Calculated properties

Ta2NbSi (space group Ama2) by TM (remark: doubtful: the cell and its end members may not have kept one structure) → ΔH_mix relative to Nb3Si (Pm-3n) and Ta3Si (Pm-3n) 1.207 meV per atom